Calculated properties

[mBEEF] HfW2O8 [P-3m1], +1.6% biaxial strain in the (0001) plane, other dimensions held: calculated min. direct gap = 4.159 eV
[GGA-PBEsol] MgMnPt2 [Pmmm]: bulk modulus = 164 GPa
[AM05] BaTiSe3 (barium titanium selenide) [P4mm]: ΔEf = -1.42 eV/atom
[HISS] MnFe2Co3 [P4/mmm], +1.2% biaxial strain in the (110) plane: net spin moment = 2.45 μB per atom
[r2SCAN meta-GGA] RbTlGe2Cl6 [R3] (remark: doubtful: it relaxed to a cell whose proportions differ from the given one's by over 8%): static dielectric constant = 10.0
[HSE06 hybrid DFT] BeZnGe2As4 [I-4], [110] axis strained uniaxially by +0.5%: minimum optical phonon frequency ω_min at the Γ point (imaginary modes negative) = 90.77 1/cm
[PET-OMat-S (machine-learned potential)] WAgPtNi [I-4m2]: ΔEf = 0.23 eV/atom
[r2SCAN meta-GGA] RbLiAg2Te2 [P-3m1]: calculated VBM–CBM gap = 1.11 eV